Computed values

| Compound | Symmetry | Method | Diffusion Monte Carlo cohesive energy [eV/atom] |
|---|---|---|---|
| chalcopyrite magnesium silicon phosphide | - | diffusion Monte Carlo on cohesion (with LDA's fixed nodes) | 3.776 |
| downeyite (selenium dioxide) | - | diffusion Monte Carlo on cohesion (with LDA's fixed nodes) | 3.30 |
| orthorhombic Sr2CaAsN | #74 | diffusion Monte Carlo on cohesion (with LDA's fixed nodes) | 3.64 |
| tetragonal LiYAsH | #129 | diffusion Monte Carlo on cohesion (with LDA's fixed nodes) | 3.90 |